Simulation summary

Crystal & Space group & Case & Method & Remark & Result \\
\hline
β-Ga2O3 & C2/m & Na on Ga's site, charge -1, spin 1/2, on the Ga site with 6 O at a mean 2.00 Å, about C1 symmetry, nucleus: Na with 6 O at 2.11 to 2.28 Å, part of the defect, 2.28 Å from the atom with the most spin & r²SCAN on HSE06 geometries & - & e²qQ/h for ²³Na 3.65 MHz; spin density integrated over the atom's Voronoi cell 0.002 electrons \\
gallium nitride & - & substitutional Na on the Ga site, charge -1, spin 1/2, about Cs symmetry, nucleus: Na with 4 N at 2.19 to 2.26 Å, part of the defect, 2.26 Å from the atom with the most spin & PBEsol on HSE06 geometries & - & e²qQ/h for ²³Na 4.03 MHz; spin density integrated over the atom's Voronoi cell 0.020 electrons \\
bixbyite In2O3 & Ia-3 & Na on In's site, charge -1, spin 1/2, on the In site with 6 O at a mean 2.18 Å, about C1 symmetry, nucleus: Na with 6 O at 2.29 to 2.48 Å, part of the defect, 2.48 Å from the atom with the most spin & HSE06 & this charge is never the stable one & e²qQ/h for ²³Na 3.36 MHz; nuclear quadrupole coupling asymmetry η 0.37; spin density integrated over the atom's Voronoi cell 0.002 electrons \\